Relaxed structures from a DFT study of SiCH3 adsorbed on Si-terminated TaSi2(10-12) precovered with 11.8 Si per nm²

They can include metastable forms and reference structures, such as a clean host or a free molecule. Learned potentials proposed many of the starting structures, and made any amorphous part.

A slab (CH3Si79Ta27), relaxed in rev-vdW-DF2 with the first 45 atoms held:
110
Lattice="14.3049 0 0 -4.6427 10.6756 0 0 0 25" pbc="T T F"
Si 10.787 1.638 6
Si 6.519 2.264 6.038
Si -0.298 5.197 6
Si 9.74 5.822 6.038
Si 2.923 8.755 6
Si -1.344 9.381 6.038
Si 13.721 0.529 6.488
Si 2.636 4.087 6.488
Si 5.857 7.646 6.488
Ta 8.317 0.564 6.88
Si 4.068 1.101 6.86
Ta 11.538 4.123 6.88
Si 7.289 4.66 6.86
Ta 0.454 7.681 6.88
Si 10.509 8.218 6.86
Ta 0.257 3.004 7.31
Ta 3.478 6.563 7.31
Ta 6.698 10.121 7.31
Ta 1.67 0.107 7.74
Ta 4.891 3.665 7.74
Ta 8.112 7.224 7.74
Si 9.069 3.049 7.759
Si -2.015 6.607 7.759
Si 1.205 10.166 7.759
Si 12.182 1.921 8.132
Si 1.098 5.48 8.132
Si 4.319 9.038 8.132
Si 6.761 2.045 8.581
Si 2.493 2.671 8.62
Si 9.981 5.604 8.581
Si 5.714 6.229 8.62
Si -1.103 9.162 8.581
Si 8.935 9.788 8.62
Si 9.695 0.936 9.069
Si -1.389 4.494 9.069
Si 1.831 8.053 9.069
Si 0.042 1.508 9.442
Si 3.263 5.067 9.442
Si 6.483 8.625 9.442
Ta 4.291 0.971 9.461
Ta 7.512 4.53 9.461
Ta 10.733 8.088 9.461
Ta 10.536 3.411 9.891
Ta -0.548 6.97 9.891
Ta 2.672 10.528 9.891
Si 5.051 3.462 10.298
Si 8.261 7.007 10.309
Ta 4.077 7.643 10.335
Si -2.829 10.555 10.285
Ta 11.937 0.517 10.359
Ta 0.864 4.079 10.359
Si 8.175 2.287 10.71
Si 11.392 5.867 10.68
Si 0.299 9.409 10.692
Si 2.76 2.477 11.141
Si 5.96 6.027 11.145
Si 9.205 9.607 11.145
Si 12.794 3.086 11.195
Si 4.892 10.136 11.184
Si 1.682 6.637 11.285
Si 5.685 1.339 11.635
Si 8.9 4.891 11.649
Si -2.176 8.397 11.666
Ta 0.358 1.418 12.044
Ta 3.551 4.934 12.024
Si 10.307 1.935 12.091
Si -0.745 5.496 12.125
Ta 6.769 8.511 12.096
Si 2.418 9.039 12.088
Ta 3.246 0.227 12.348
Ta 6.526 3.794 12.404
Ta 9.674 7.4 12.454
Ta 11.13 4.443 12.808
Ta 7.848 0.863 12.934
Si 4.055 7.327 12.936
Ta 0.029 8.04 12.944
Si 12.079 0.372 13.001
Si 1.196 3.895 12.999
Si 4.222 2.634 13.223
Si -3.611 9.775 13.245
Si 7.413 6.159 13.27
Si 0.852 10.439 13.637
Si 12.913 2.678 13.675
Si 8.948 3.231 13.68
Si 5.285 10.198 13.66
Si -2.485 6.831 13.764
Si 1.98 1.696 14.194
Si 5.167 5.184 14.235
Si 8.513 9.119 14.18
Si 0.206 5.839 14.468
Si 5.87 7.594 14.517
Si 2.253 7.922 14.468
Si 2.566 5.528 14.652
Si -0.316 0.741 14.783
Si 6.866 2.91 14.803
Si -1.303 9.795 14.769
Si 9.198 6.32 14.906
Si -1.818 4.503 15.136
Si 3.738 9.667 15.412
Si 6.777 0.698 15.462
Si 3.772 2.574 15.557
Si 10.083 4.222 15.573
Si -1.23 7.579 15.589
Si 7.722 7.872 15.981
Si 4.584 0.455 16.39
Si 4.035 4.797 16.377
C 7.56 8.412 17.77
H 6.867 9.263 17.842
H 8.543 8.716 18.158
H 7.177 7.587 18.387

A slab (CH3Si79Ta27), relaxed in rev-vdW-DF2 with the first 45 atoms held:
110
Lattice="14.3049 0 0 -4.6427 10.6756 0 0 0 25" pbc="T T F"
Si 10.787 1.638 6
Si 6.519 2.264 6.038
Si -0.298 5.197 6
Si 9.74 5.822 6.038
Si 2.923 8.755 6
Si -1.344 9.381 6.038
Si 13.721 0.529 6.488
Si 2.636 4.087 6.488
Si 5.857 7.646 6.488
Ta 8.317 0.564 6.88
Si 4.068 1.101 6.86
Ta 11.538 4.123 6.88
Si 7.289 4.66 6.86
Ta 0.454 7.681 6.88
Si 10.509 8.218 6.86
Ta 0.257 3.004 7.31
Ta 3.478 6.563 7.31
Ta 6.698 10.121 7.31
Ta 1.67 0.107 7.74
Ta 4.891 3.665 7.74
Ta 8.112 7.224 7.74
Si 9.069 3.049 7.759
Si -2.015 6.607 7.759
Si 1.205 10.166 7.759
Si 12.182 1.921 8.132
Si 1.098 5.48 8.132
Si 4.319 9.038 8.132
Si 6.761 2.045 8.581
Si 2.493 2.671 8.62
Si 9.981 5.604 8.581
Si 5.714 6.229 8.62
Si -1.103 9.162 8.581
Si 8.935 9.788 8.62
Si 9.695 0.936 9.069
Si -1.389 4.494 9.069
Si 1.831 8.053 9.069
Si 0.042 1.508 9.442
Si 3.263 5.067 9.442
Si 6.483 8.625 9.442
Ta 4.291 0.971 9.461
Ta 7.512 4.53 9.461
Ta 10.733 8.088 9.461
Ta 10.536 3.411 9.891
Ta -0.548 6.97 9.891
Ta 2.672 10.528 9.891
Ta 11.937 0.515 10.346
Si 5.038 3.466 10.295
Ta 0.857 4.067 10.346
Si 8.251 7.007 10.309
Ta 4.087 7.623 10.326
Si -2.808 10.585 10.318
Si 8.173 2.297 10.7
Si 11.364 5.869 10.703
Si 0.321 9.408 10.672
Si 5.973 6.02 11.137
Si 2.753 2.445 11.172
Si 12.768 3.08 11.193
Si 9.204 9.613 11.152
Si 4.915 10.134 11.178
Si 1.694 6.625 11.251
Si 5.667 1.343 11.635
Si 8.892 4.879 11.649
Si -2.164 8.477 11.627
Ta 0.306 1.445 12.018
Ta 3.536 4.942 12.008
Si 10.355 1.949 12.111
Si -0.744 5.482 12.065
Ta 6.808 8.511 12.149
Si 2.506 8.972 12.055
Ta 6.496 3.79 12.38
Ta 9.702 7.376 12.384
Ta 3.238 0.221 12.555
Ta 7.864 0.854 12.885
Ta 0.058 8.023 12.877
Si 12.085 0.373 12.992
Si 1.164 3.922 12.986
Ta 11.084 4.539 12.967
Si 4.227 7.345 12.958
Si 4.188 2.695 13.231
Si -3.667 9.776 13.231
Si 7.347 6.165 13.319
Si 0.963 10.379 13.447
Si 8.919 3.185 13.638
Si 12.937 2.891 13.713
Si -2.393 7.009 13.72
Si 5.278 10.175 13.677
Si 1.754 1.693 14.197
Si 5.134 5.169 14.222
Si 8.601 9.018 14.299
Si 0.161 5.841 14.383
Si 2.288 7.94 14.41
Si 2.547 5.553 14.584
Si 13.782 0.853 14.731
Si 9.229 5.967 14.722
Si 5.915 7.653 14.696
Si 6.929 2.943 14.819
Si -1.257 9.086 14.872
Si 4.287 0.509 15.369
Si 6.717 0.696 15.366
Si -1.984 5.302 15.439
Si 3.455 2.731 15.483
Si 3.706 9.671 15.476
Si 10.207 3.985 15.611
Si -2.556 7.632 16.15
Si 9.384 7.802 16.162
Si 3.968 4.879 16.385
H 7.423 7.652 17.684
C 8.509 7.735 17.831
H 8.86 6.865 18.406
H 8.721 8.645 18.411

A slab (CH3Si79Ta27), relaxed in rev-vdW-DF2 with the first 45 atoms held:
110
Lattice="14.3049 0 0 -4.6427 10.6756 0 0 0 25" pbc="T T F"
Si 10.787 1.638 6
Si 6.519 2.264 6.038
Si -0.298 5.197 6
Si 9.74 5.822 6.038
Si 2.923 8.755 6
Si -1.344 9.381 6.038
Si 13.721 0.529 6.488
Si 2.636 4.087 6.488
Si 5.857 7.646 6.488
Ta 8.317 0.564 6.88
Si 4.068 1.101 6.86
Ta 11.538 4.123 6.88
Si 7.289 4.66 6.86
Ta 0.454 7.681 6.88
Si 10.509 8.218 6.86
Ta 0.257 3.004 7.31
Ta 3.478 6.563 7.31
Ta 6.698 10.121 7.31
Ta 1.67 0.107 7.74
Ta 4.891 3.665 7.74
Ta 8.112 7.224 7.74
Si 9.069 3.049 7.759
Si -2.015 6.607 7.759
Si 1.205 10.166 7.759
Si 12.182 1.921 8.132
Si 1.098 5.48 8.132
Si 4.319 9.038 8.132
Si 6.761 2.045 8.581
Si 2.493 2.671 8.62
Si 9.981 5.604 8.581
Si 5.714 6.229 8.62
Si -1.103 9.162 8.581
Si 8.935 9.788 8.62
Si 9.695 0.936 9.069
Si -1.389 4.494 9.069
Si 1.831 8.053 9.069
Si 0.042 1.508 9.442
Si 3.263 5.067 9.442
Si 6.483 8.625 9.442
Ta 4.291 0.971 9.461
Ta 7.512 4.53 9.461
Ta 10.733 8.088 9.461
Ta 10.536 3.411 9.891
Ta -0.548 6.97 9.891
Ta 2.672 10.528 9.891
Si 5.047 3.461 10.301
Ta 0.859 4.076 10.349
Si 8.246 7.028 10.292
Ta 4.081 7.633 10.335
Si -2.845 10.572 10.283
Ta 11.945 0.517 10.357
Si 8.176 2.288 10.682
Si 11.379 5.868 10.676
Si 0.301 9.415 10.706
Si 2.766 2.485 11.137
Si 5.982 6.025 11.145
Si 12.793 3.106 11.221
Si 9.194 9.599 11.156
Si 4.901 10.149 11.181
Si 1.689 6.643 11.278
Si 8.887 4.92 11.624
Si -2.147 8.457 11.627
Si 5.656 1.352 11.656
Ta 3.55 4.958 12.009
Ta 0.328 1.41 12.055
Si 10.419 1.881 12.121
Si -0.73 5.475 12.092
Ta 6.761 8.506 12.091
Si 2.457 9.001 12.09
Ta 3.209 0.24 12.362
Ta 6.495 3.805 12.407
Ta 9.705 7.372 12.371
Ta 7.837 0.873 12.9
Ta 11.079 4.494 12.912
Si 12.146 0.285 13.029
Si 1.234 3.865 12.967
Si 4.298 7.368 12.951
Ta 0.049 8.024 12.971
Si 4.18 2.655 13.236
Si 7.38 6.209 13.287
Si -3.691 9.735 13.259
Si 8.884 3.197 13.393
Si -2.369 6.901 13.571
Si 0.83 10.478 13.63
Si 5.289 10.211 13.658
Si 12.899 2.708 13.764
Si 1.917 1.709 14.206
Si 5.161 5.157 14.257
Si 0.186 5.596 14.409
Si 2.427 8.104 14.415
Si 8.41 8.677 14.374
Si 2.562 5.699 14.511
Si 6.011 7.661 14.744
Si 13.916 0.556 14.772
Si 9.521 6.307 14.818
Si -1.378 10.035 14.831
Si 7.123 3.108 14.912
Si -1.876 4.591 15.243
Si 6.763 0.85 15.407
Si -1.069 7.779 15.415
Si 9.683 4.01 15.484
Si 3.777 9.852 15.478
Si 3.693 2.673 15.559
Si 3.946 4.923 16.341
Si 11.433 6.515 16.288
Si 4.611 0.612 16.452
C 11.097 6.815 18.116
H 10.761 7.851 18.271
H 10.305 6.133 18.458
H -2.299 6.644 18.71

A slab (CH3Si79Ta27), relaxed in rev-vdW-DF2 with the first 45 atoms held:
110
Lattice="14.3049 0 0 -4.6427 10.6756 0 0 0 25" pbc="T T F"
Si 10.787 1.638 6
Si 6.519 2.264 6.038
Si -0.298 5.197 6
Si 9.74 5.822 6.038
Si 2.923 8.755 6
Si -1.344 9.381 6.038
Si 13.721 0.529 6.488
Si 2.636 4.087 6.488
Si 5.857 7.646 6.488
Ta 8.317 0.564 6.88
Si 4.068 1.101 6.86
Ta 11.538 4.123 6.88
Si 7.289 4.66 6.86
Ta 0.454 7.681 6.88
Si 10.509 8.218 6.86
Ta 0.257 3.004 7.31
Ta 3.478 6.563 7.31
Ta 6.698 10.121 7.31
Ta 1.67 0.107 7.74
Ta 4.891 3.665 7.74
Ta 8.112 7.224 7.74
Si 9.069 3.049 7.759
Si -2.015 6.607 7.759
Si 1.205 10.166 7.759
Si 12.182 1.921 8.132
Si 1.098 5.48 8.132
Si 4.319 9.038 8.132
Si 6.761 2.045 8.581
Si 2.493 2.671 8.62
Si 9.981 5.604 8.581
Si 5.714 6.229 8.62
Si -1.103 9.162 8.581
Si 8.935 9.788 8.62
Si 9.695 0.936 9.069
Si -1.389 4.494 9.069
Si 1.831 8.053 9.069
Si 0.042 1.508 9.442
Si 3.263 5.067 9.442
Si 6.483 8.625 9.442
Ta 4.291 0.971 9.461
Ta 7.512 4.53 9.461
Ta 10.733 8.088 9.461
Ta 10.536 3.411 9.891
Ta -0.548 6.97 9.891
Ta 2.672 10.528 9.891
Si 5.045 3.458 10.3
Si 8.237 7.01 10.28
Ta 4.079 7.636 10.341
Si -2.823 10.565 10.296
Ta 11.937 0.527 10.358
Ta 0.857 4.082 10.369
Si 8.185 2.281 10.706
Si 11.389 5.865 10.664
Si 0.308 9.409 10.701
Si 2.759 2.47 11.13
Si 5.974 6.03 11.128
Si 9.191 9.616 11.14
Si 12.782 3.098 11.197
Si 4.9 10.138 11.167
Si 1.693 6.633 11.289
Si 5.669 1.334 11.626
Si 8.899 4.883 11.621
Si -2.156 8.434 11.661
Ta 3.569 4.938 12.018
Ta 0.321 1.413 12.088
Si -0.773 5.481 12.099
Ta 6.78 8.518 12.092
Si 2.454 9.019 12.09
Si 10.359 1.935 12.172
Ta 9.71 7.378 12.317
Ta 3.217 0.233 12.413
Ta 6.526 3.806 12.395
Ta 7.826 0.878 12.926
Ta 11.086 4.488 12.868
Ta 0.068 8.027 12.942
Si 12.138 0.321 13.018
Si 1.222 3.864 13.005
Si 4.263 7.38 12.952
Si 4.192 2.654 13.246
Si -3.701 9.743 13.242
Si 7.419 6.209 13.259
Si 8.801 3.235 13.634
Si -2.438 6.842 13.614
Si 5.295 10.238 13.63
Si 0.839 10.447 13.623
Si 12.895 2.701 13.701
Si 5.247 5.269 14.179
Si 1.963 1.721 14.272
Si 0.511 5.798 14.313
Si 8.491 8.737 14.332
Si 2.38 8.081 14.453
Si 2.817 5.706 14.617
Si 9.323 6.415 14.739
Si 6.017 7.687 14.706
Si 13.92 0.533 14.808
Si 6.442 2.901 14.772
Si -1.373 10.071 14.939
Si 12.06 4.176 15.319
Si -1.308 7.796 15.35
Si 6.743 0.706 15.454
Si 3.836 9.802 15.482
Si 3.829 2.667 15.625
Si 9.725 4.234 15.555
Si -0.758 5.7 16.257
Si 4.233 4.919 16.384
Si 4.6 0.575 16.58
H 0.42 4.318 17.931
C 0.049 5.354 17.918
H 0.897 6.036 18.074
H -0.67 5.483 18.739

A slab (Si78Ta27), relaxed in rev-vdW-DF2 with the first 45 atoms held:
105
Lattice="14.3049 0 0 -4.6427 10.6756 0 0 0 25" pbc="T T F"
Si 10.787 1.638 6
Si 6.519 2.264 6.038
Si -0.298 5.197 6
Si 9.74 5.822 6.038
Si 2.923 8.755 6
Si -1.344 9.381 6.038
Si 13.721 0.529 6.488
Si 2.636 4.087 6.488
Si 5.857 7.646 6.488
Ta 8.317 0.564 6.88
Si 4.068 1.101 6.86
Ta 11.538 4.123 6.88
Si 7.289 4.66 6.86
Ta 0.454 7.681 6.88
Si 10.509 8.218 6.86
Ta 0.257 3.004 7.31
Ta 3.478 6.563 7.31
Ta 6.698 10.121 7.31
Ta 1.67 0.107 7.74
Ta 4.891 3.665 7.74
Ta 8.112 7.224 7.74
Si 9.069 3.049 7.759
Si -2.015 6.607 7.759
Si 1.205 10.166 7.759
Si 12.182 1.921 8.132
Si 1.098 5.48 8.132
Si 4.319 9.038 8.132
Si 6.761 2.045 8.581
Si 2.493 2.671 8.62
Si 9.981 5.604 8.581
Si 5.714 6.229 8.62
Si -1.103 9.162 8.581
Si 8.935 9.788 8.62
Si 9.695 0.936 9.069
Si -1.389 4.494 9.069
Si 1.831 8.053 9.069
Si 0.042 1.508 9.442
Si 3.263 5.067 9.442
Si 6.483 8.625 9.442
Ta 4.291 0.971 9.461
Ta 7.512 4.53 9.461
Ta 10.733 8.088 9.461
Ta 10.536 3.411 9.891
Ta -0.548 6.97 9.891
Ta 2.672 10.528 9.891
Ta 11.931 0.511 10.335
Si 5.048 3.47 10.305
Ta 0.862 4.061 10.34
Si 8.243 7.008 10.287
Ta 4.085 7.622 10.325
Si -2.811 10.58 10.317
Si 8.176 2.299 10.718
Si 11.368 5.866 10.695
Si 0.318 9.408 10.68
Si 9.195 9.617 11.149
Si 2.754 2.445 11.171
Si 12.778 3.08 11.197
Si 5.981 6.025 11.153
Si 4.9 10.151 11.17
Si 1.692 6.621 11.259
Si 5.67 1.351 11.643
Si -2.171 8.487 11.626
Si 8.901 4.888 11.674
Ta 0.306 1.415 12.031
Ta 3.543 4.946 12.004
Si 10.364 1.946 12.148
Si -0.739 5.46 12.053
Ta 6.767 8.518 12.07
Si 2.499 8.971 12.058
Ta 9.695 7.396 12.337
Ta 6.507 3.808 12.422
Ta 3.229 0.224 12.547
Ta 7.859 0.864 12.921
Ta 11.109 4.503 12.929
Si 4.275 7.365 12.945
Ta 0.051 8.015 12.885
Si 12.095 0.299 12.981
Si 1.187 3.928 12.97
Si 4.187 2.699 13.238
Si 7.409 6.232 13.287
Si -3.702 9.74 13.304
Si 0.946 10.37 13.456
Si 12.835 2.725 13.693
Si 8.916 3.222 13.679
Si -2.403 6.959 13.661
Si 5.261 10.152 13.662
Si 1.743 1.747 14.195
Si 5.142 5.194 14.23
Si 8.399 8.792 14.318
Si 0.157 5.777 14.359
Si 2.32 7.97 14.407
Si 2.565 5.587 14.553
Si 13.805 0.692 14.739
Si 6.011 7.681 14.719
Si 6.887 2.914 14.839
Si -1.451 9.048 14.817
Si 9.48 6.561 14.877
Si 4.188 0.467 15.331
Si 6.66 0.666 15.401
Si -2.02 5.289 15.371
Si 3.463 2.732 15.497
Si 3.711 9.695 15.503
Si 9.996 4.323 15.632
Si -2.855 7.498 16.07
Si 3.958 4.897 16.382
